{"formula": "bare Mo(110) surface", "case": "tricarbonyl(cycloheptatriene)molybdenum adsorbed, in-plane cell area 1.12 nm²", "xc": "transition-state theory on rev-vdW-DF2//r2SCAN+rVV10", "remark": "this method missed its lab check on desorption; the adsorbed molecule has a nearly broken bond", "Arrhenius activation energy of molecular desorption (250 °C) [eV]": 5.48, "log10 of the rate constant of molecular desorption in s⁻¹ (150 °C)": -44.7, "log10 of the rate constant of molecular desorption in s⁻¹ (250 °C)": -32.1, "log10 of the rate constant of molecular desorption in s⁻¹ (350 °C)": -23.7, "log10 of the rate constant of molecular desorption in s⁻¹ (450 °C)": -17.6}
{"formula": "amorphous In-Ga-Zn oxide (In:Ga:Zn = 1:4:1)", "case": "Ga atom (bonded to 5 O at 1.86 to 2.29 Å), defect-free, quenched sample 2", "xc": "HSE06 on r2SCAN geometries", "remark": "such values missed their lab check; a learned potential made the glass", "quadrupole coupling C_Q of ⁷¹Ga [MHz]": -21.0}
{"formula": "dried a-SiO2 substrate with strained Si exposed at the surface and free OH at 1.4 groups/nm²", "case": "reaction SiCl4 → SiCl3* + Cl* (opening one of the surface's Si-O bonds), in-plane cell area 1.45 nm²", "xc": "ωB97M-V//r2SCAN+rVV10 with a CCSD(T) cluster correction", "remark": "r2SCAN+rVV10 missed its lab check on barriers; one patch of a glass that a learned potential made; the slab has a lower form", "transition-state energy (relative to the separated reactants) [eV]": 0.20}
{"formula": "gas-phase dissociative electron attachment e⁻ + MoO2MeCl → MoO2Cl⁻ + CH3", "xc": "PBE0-D3(BJ)//ωB97X-D3(BJ)", "remark": "not checked against measurements; a ground state's spin is unsure", "thermochemical threshold energy at 0 K [eV]": 0.47}